DFT results

Calculations on Ge2 S1 Se1 (#26) with rev-vdW-DF2 yield a formation energy of -0.32 eV/atom.

With MACE-MPA-0 (machine-learned potential), we obtain for C2 K12 Se1 Te1 (#10) a formation energy of 0.16 eV/atom.

Calculations on Cd8 Hg3 S2 Se10 Zn1 (#1) with r²SCAN yield a formation energy of -0.64 eV/atom.

With PBE, we obtain for γ-MoC (remark: doubtful: it includes the strain energy of another functional's geometry) a formation energy of -0.19 eV/atom. Measurements on it find a formation enthalpy of -8.4 kJ/mol (simple hexagonal, 298 K).

Calculations on Ga1 Ge2 Sb1 Te5 (#156) with LDA (remark: doubtful: it includes the strain energy of another functional's geometry) yield a formation energy of -0.06 eV/atom.

Calculations on InAl2As3 (P3m1) with PBE (remark: doubtful: it includes the strain energy of another functional's geometry) yield a formation energy of -0.37 eV/atom.

With r²SCAN+D3(BJ)-ATM, we obtain for Li2VAlO4 (Pmmn) (remark: doubtful: it includes the strain energy of another functional's geometry) a formation energy of -2.68 eV/atom.

With PW91, we obtain for Al2 As1 P1 (#160) (remark: doubtful: it includes the strain energy of another functional's geometry) a formation energy of -0.59 eV/atom.